DFT results

formula; space group; case; functional; remark; result
a single Nb adatom on W(100); -; -; r2SCAN+rVV10; "this method missed its lab check on metal adatoms; the program warned about an electronic state; the slab's magnetism may be an artefact"; adsorption energy from the free atom (negative if bound) -7.156 eV
Mg/Mg(0001), single adatom at an A-type step; -; -; r2SCAN+rVV10; this method missed its lab check on barriers; "hopping barrier along the step's foot 0.248 eV; barrier for descending the step by a hop, from its upper edge 0.157 eV; barrier for descending the step by exchange, from its upper edge 0.003 eV"
Al7BN8; Cm, No. 8; substitutional chromium impurity at the boron site (Cr_B), an ordered alloy, in the growth that favours it most, with chemical potentials relative to the elements of -0.72 eV for Cr and -1.72 eV for B; r2SCAN with HSE06 band edges; "the host itself is unstable; the chemical potentials are unsure; an unsure finite-size correction; not checked against measurements"; formation energy with Fermi level at valence band top (charge +3) -3.74 eV
HCHO* → CH2* + O* on Ir(111) precovered with 2.9 PF3/nm²; -; 1.03 nm² cell; optB88-vdW//rev-vdW-DF2; "the same calculation in rev-vdW-DF2 missed its lab check on clean surfaces' barriers; any barrier to entering the layer is left out"; energy of the transition state relative to the gas-phase reactant -0.07 eV
amorphous gallium-zinc oxide (1:5 Ga:Zn); -; Zn atom (bonded to 4 O at 1.94 to 2.00 Å) (the highest in coupling of 3 such), defect-free, quenched sample 7; r2SCAN with semicore states; "such values missed their lab check; a learned potential made the glass"; quadrupole coupling C_Q of ⁶⁷Zn 10.1 MHz
breakdown of SiH(CH3)3* into SiH(CH3)2* and CH3* on an Mo(110) surface carrying a preadsorbed F layer of 10.7 atoms per nm²; -; 1.12 nm² cell; r2SCAN+rVV10//rev-vdW-DF2; "the same calculation in rev-vdW-DF2 missed its lab check on clean surfaces' barriers; the layer rearranges into a higher form than its reference, and a lower one may exist; the layer has a lower arrangement that the search missed; only an estimate, as no saddle converged"; activation barrier from the adsorbed reactant 1.13 eV
Zn4SeS3; P-43m; Br on S's site, an ordered alloy, in the growth that favours it most, with chemical potentials relative to the elements of -1.57 eV for Br and -1.97 eV for S; r2SCAN with HSE06 band edges + a hydrogenic model with r2SCAN's band mass; not checked against measurements; formation energy with Fermi level at valence band top (charge 0) 1.63 eV
pre-reaction complex of the gas-phase ligand exchange InHCl2 + BH3 → InH2Cl + BH2Cl; -; singlet; PW6B95-D3(BJ)//ωB97X-D3(BJ); not checked against measurements; enthalpy at 298 K relative to the separated reactants -102.5 kJ/mol
unmodified MgO (100) surface; -; ordered monolayer of the phosphonic acid C8H19O3P (R-PO(OH)2 → RPO3H* + H*, R = octyl, H* on a surface anion), 3.25 molecules per nm², 2 per cell; rev-vdW-DF2; -; "number of gauche bonds in the tails 0 per cell; mean number of bonds to the surface 2 per molecule; mean bond length from the molecule's O to the surface's Mg 2.05 Å"
In-Ga-Zn oxide (amorphous, 10:1:1 metal atomic ratio); -; "Ga atom (bonded to 4 O; 3.91 Å from the defect) at an O vacancy (charge +2; the missing O was bonded to 4 In; nearest metals In at 2.2 Å, In at 2.4 Å, In at 2.7 Å, In at 2.8 Å and In at 3.5 Å)"; LAK on r2SCAN geometries; "such values missed their lab check; a learned potential made the glass"; quadrupole coupling C_Q of ⁷¹Ga -16.0 MHz
product complex of the gas-phase protolysis Ir(cod)Cp + CH3OH → Ir(CH3O)(cod) + CpH; -; "singlet; cod: 1,5-cyclooctadiene"; r2SCAN-D4//ωB97X-D3(BJ); not checked against measurements; enthalpy at 298 K relative to the separated reactants 53.7 kJ/mol
the gas-phase protolysis Rh(CH2CHCHCH2)Cp + HI → Rh(CH2CHCHCH2)I + CpH; -; -; ωB97M-V//ωB97X-D3(BJ); this method missed its lab check on transition metals' reaction enthalpies; "reaction enthalpy at 298 K 69.4 kJ/mol; Gibbs energy of reaction at 100 °C and 1 bar 54.2 kJ/mol; Gibbs energy of reaction at 200 °C and 1 bar 50.7 kJ/mol; Gibbs energy of reaction at 300 °C and 1 bar 47.4 kJ/mol; Gibbs energy of reaction at 400 °C and 1 bar 44.4 kJ/mol"
boron nitride; F-43m, No. 216; complex of a substitutional beryllium impurity at the boron site and a nitrogen vacancy defect (Be_B–Vac_N), charge -1, spin 1/2, about Cs symmetry, nucleus: B with 4 N at 1.56 to 1.57 Å, 2.5 Å from the atom with the most spin; HSE; -; "quadrupole coupling eQVzz/h of ¹¹B -0.12 MHz; net spin on the atom (in its Voronoi cell) 0.012 electrons; net s spin on the atom (in its PAW sphere) 0.002 electrons; net p spin on the atom (in its PAW sphere) 0.006 electrons"
interstitially incorporated Zr in amorphous Cu50Ta50; -; relaxed from the largest voids, mean over sites; r²SCAN; a learned potential made the glass; "Bader charge of Zr (at rest) 1.22 e; Bader volume of Zr (at rest) 14.1 Å³; magnetic moment of Zr (at rest) 0 μB; distance from Zr to its nearest atom (at rest) 2.54 Å"
a-SnO2; -; reaction Sn-O + H2O → Sn-OH + H-O of one molecule with one Sn-O bond, at one 2.22 Å bond picked as typical, with the attacked Sn bonded to 7 O, and the leaving O to 3 Sn at angles of 113° and 139° to the bond; r2SCAN+rVV10; "not checked against measurements; a learned potential made the glass; other bonds change too; the search is unsure in glasses with a metal"; energy of the molecule beside the bond before it reacts (relative to the free gas and the empty glass) 0.58 eV
HfZrO4; Pc; S on O's site, on the O site with 2 Hf + 1 Zr neighbours at a mean 2.11 Å, net spin 1 μB at charge +3 and 0 μB at charge +2, in a metastable form at charge +2; r²SCAN; "one charge is never the lowest (negative U); the host also self-traps holes; such energies were too low in their lab check"; vertical photoionization energy (hole release from charge +3) 1.62 eV